bare amorphous InGaZnO4, Ga atom (in C2H6Ga; bonded to 2 C, and to 2 O of the surface) of reacted GaMe3 (split into C2H6Ga (on O) and CH3 (on Ga)), coverage 0.86 per nm² by HSE06 ΔSCF on r2SCAN+rVV10 geometries (remark: its lab check passed, but had no case like this; one small patch, and a learned potential made the glass; its calibration, in a metal, may not carry over; other products may be lower) → Ga 2p3/2 XPS binding energy referred to the vacuum level of the surface before adsorption and calibrated to a single measured peak 1123.10 eV